DFT results

Calculations on gaseous GeMe2Cl2⁻ (doublet, anion of: dichlorodimethylgermane) with ωB97X-D3(BJ) yield a r(Ge-C) (center to ligand) of 1.974 Å, a r(Ge-Cl) (center to ligand) of 2.433 Å, a carbon–germanium–carbon angle of 107 deg, a bond angle ∠(C–Ge–Cl) of 96 deg and a chlorine–germanium–chlorine angle of 160 deg.

Calculations on gaseous GeEt3⁻ (singlet, anion of: triethylgermanium) with ωB97X-D3(BJ) yield a r(Ge-C) (center to ligand) of 2.043 Å and a carbon–germanium–carbon angle of 96 deg.

Calculations on gaseous GeMe2Br2⁻ (doublet, anion of: dibromodimethylgermane) with ωB97X-D3(BJ) yield a r(Ge-C) (center to ligand) of 1.975 Å, a r(Ge-Br) (center to ligand) of 2.584 Å, a bromine–germanium–bromine angle of 157 deg, a bond angle ∠(Br–Ge–C) of 97 deg and a carbon–germanium–carbon angle of 107 deg.

Calculations on gaseous GeMe3(SiH3) with PBE0-D3(BJ) yield a Ge-C bond distance, center to ligand of 1.956 Å, a Ge-Si bond distance, center to ligand of 2.381 Å, a central Ge atomic charge from intrinsic atomic orbitals of 0.75 e and a Bader charge of the central Ge atom of 1.13 e.

Calculations on gaseous [GeMe2]2 with PBE0-D3(BJ) yield a Ge-C bond distance, center to ligand of 1.964 Å, a central Ge atomic charge from intrinsic atomic orbitals of 0.43 e, a Bader charge of the central Ge atom of 0.72 e and a through-space distance between the two central atoms of 2.292 Å.

Calculations on gaseous GeMeF3⁻ (doublet, anion of: trifluoro(methyl)germane) with ωB97X-D3(BJ) yield a distance between the germanium and carbon atoms of 1.975 Å, a min. Ge-F distance (centre to ligand) of 1.788 Å, a max. central atom-ligand distance d(Ge-F) of 1.879 Å, a minimum C-Ge-F angle of 96 deg, a max. bond angle C-Ge-F of 103 deg and a minimum bond angle θ(F–Ge–F) of 93 deg.

Calculations on gaseous GeMe3(hmds) (hmds: bis(trimethylsilyl)amido) with PBE0-D3(BJ) yield a Ge-C bond distance, center to ligand of 1.951 Å, a Ge-N bond distance, center to ligand of 1.870 Å, a central Ge atomic charge from intrinsic atomic orbitals of 1.10 e and a Bader charge of the central Ge atom of 1.75 e.

With PBE0-D3(BJ), we obtain for gaseous Ge(nBu)Cl3 a Ge-C bond distance, center to ligand of 1.929 Å, a Ge-Cl bond distance, center to ligand of 2.138 Å, a central Ge atomic charge from intrinsic atomic orbitals of 1.04 e and a Bader charge of the central Ge atom of 1.84 e.

Calculations on gaseous GeMe3(OPh)⁺ (doublet, cation of: trimethyl(phenoxy)germane) with ωB97X-D3(BJ) yield a r(Ge-C) (center to ligand) of 1.929 Å, a distance between the germanium and oxygen atoms of 1.937 Å, a minimum bond angle θ(C–Ge–C) of 115 deg, a θ_max(C–Ge–C) of 117 deg, a minimum C-Ge-O angle of 98 deg and a max. bond angle C-Ge-O of 104 deg.

Calculations on gaseous GeEtCl2⁻ (singlet, anion of: dichloro(ethyl)germanium) with ωB97X-D3(BJ) yield a r(Ge-C) (center to ligand) of 2.019 Å, a r(Ge-Cl) (center to ligand) of 2.324 Å, a bond angle ∠(C–Ge–Cl) of 95 deg and a chlorine–germanium–chlorine angle of 98 deg.

Calculations on gaseous GeMe(OMe)⁻ (doublet, anion of: methoxo(methyl)germanium) with ωB97X-D3(BJ) yield a r(Ge-C) (center to ligand) of 2.033 Å, a distance between the germanium and oxygen atoms of 1.896 Å and a bond angle ∠(C–Ge–O) of 92 deg.